Computed values

r²SCAN with HSE06 band edges run on InAlP2 (space group P-4m2), interstitial B (remark: a lower state may be missing; a further charge may be stable) finished: highest stable charge = 3 e
HSE run on LiNbO3-type LiTaO₃, substitutional Rh impurity at the Li site (remark: a further charge may be stable; the carriers may be the host's own; a charge may not be stable) finished: highest stable charge = 5 e